| compound | space group | system | functional | remark | surface energy [J/m2] |
|---|---|---|---|---|---|
| Sc₂SbTe | P6₃/mmc | (112̄0) facet, d_slab = 8.2 Å | DFT-HSE06 | doubtful: it includes the strain energy of another functional's geometry | 0.89 |
| BaAu2P4 | Fddd | (100) surface, 4.9 Å film | rev-vdW-DF2 | doubtful: it includes the strain energy of another functional's geometry | 0.93 |
| AuZr₂C | Cmcm | (100) facet, d_slab = 6.5 Å | HISS | doubtful: it includes the strain energy of another functional's geometry | 2.34 |
| Zn₃RhCa₂ | P6₃/mmc | (101̄0) facet, d_slab = 13.8 Å | DFT-HSE06 | doubtful: it includes the strain energy of another functional's geometry | 0.72 |
| ZrCoNiZn | F-43m | (110) surface, 8.5 Å film | DFT-PBEsol | - | 1.86 |
| CuPdBa₂P₂ | P6̄m2 | (112̄0) facet, d_slab = 4.2 Å | DFT-HSE06 | doubtful: it includes the strain energy of another functional's geometry | 0.70 |
| Pt₇Mg₃ | C2/m | (100) facet, d_slab = 6.9 Å | r2SCAN+D3(BJ) | - | 1.98 |
| Ti₃AsSe₃ | P6₃/m | (112̄0) facet, d_slab = 9.8 Å | DFT (LDA) | doubtful: it includes the strain energy of another functional's geometry | 1.20 |
| Y2RhSn | P21/m | (100) surface, 11.6 Å film | optB88-vdW | doubtful: it includes the strain energy of another functional's geometry | 1.10 |
| tetragonal rutile VO₂ | - | (100) facet, d_slab = 4.5 Å | DFT-r2SCAN | - | 0.92 |
| GaIrBaO₆ | P312 | (112̄0) facet, d_slab = 5.2 Å | DFT (LDA) | doubtful: it includes the strain energy of another functional's geometry | 0.81 |
| RbBS₂ | R3̄c | (101̄0) facet, d_slab = 7.6 Å | DFT-PBEsol | - | 0.30 |
| TiRuO3 | P21/m | (110) surface, 10.8 Å film | PBEsol+U | doubtful: it includes the strain energy of another functional's geometry | 1.21 |
| L12 ZrPt3 | Pm-3m | (111) surface, 6.9 Å film | EAM (force field) | - | 1.74 |
| PdCo₂ | P6̄2m | (101̄0) facet, d_slab = 15.5 Å | DFT-r2SCAN | - | 1.89 |
| GaAgAuSc | F4̄3m | (110) facet, d_slab = 9.2 Å | DFT (LDA) | doubtful: it includes the strain energy of another functional's geometry | 1.32 |
| SrScIn | P4/nmm | (100) surface, 9.8 Å film | r2SCAN+SOC | - | 0.91 |
| MoNb₄ | I4/m | (110) facet, d_slab = 15.4 Å | SevenNet-l3i5 (machine-learned potential) | - | 2.28 |
| TiIr | Cmcm | (010) surface, 8.2 Å film | r2SCAN+SOC | doubtful: it includes the strain energy of another functional's geometry | 2.50 |
| Al₃AuSc₂ | P6₃/mmc | (101̄0) facet, d_slab = 13.9 Å | DFT-HSE06 | doubtful: it includes the strain energy of another functional's geometry | 1.34 |
| Ir₂TaTi | P4/mmm | (110) facet, d_slab = 10.2 Å | HISS | doubtful: it includes the strain energy of another functional's geometry | 3.10 |
| InCdLiSe₃ | Cm | (010) facet, d_slab = 6.3 Å | DFT-HSE06 | - | 0.38 |
| AgAuMg₂Ba | I4mm | (100) facet, d_slab = 4.5 Å | HSEsol | doubtful: it includes the strain energy of another functional's geometry | 0.72 |
| SnZnCa | Pnma | (001) facet, d_slab = 4.0 Å | HSEsol | doubtful: it includes the strain energy of another functional's geometry | 0.79 |
| Ni₂SrSb₂ | P4/nmm | (100) facet, d_slab = 8.9 Å | DFT (LDA) | doubtful: it includes the strain energy of another functional's geometry | 1.07 |
| Gd2Si2O7 | P21/c | (010) surface, 16.5 Å film | DFT-r2SCAN | - | 1.12 |
| RhCo2Pt | I-4m2 | (100) surface, 5.5 Å film | DFT-PBEsol | - | 2.69 |
| AlAu₂Ca₂ | C2/c | (100) facet, d_slab = 19.7 Å | DFT-r2SCAN | - | 0.68 |
| Pd₂ZrO₆ | P3̄1m | (112̄0) facet, d_slab = 7.6 Å | r2SCAN+D3(BJ) | - | 2.03 |
| Ir₂Mo | Cmcm | (010) facet, d_slab = 14.3 Å | PET-OMat-S (machine-learned potential) | - | 3.05 |
| CdLiCsTe₂ | I4̄m2 | (100) facet, d_slab = 11.5 Å | DFT-r2SCAN | - | 0.40 |
| IrZr₂ | I4/mcm | (101) facet, d_slab = 10.6 Å | PET-OMat-S (machine-learned potential) | - | 1.71 |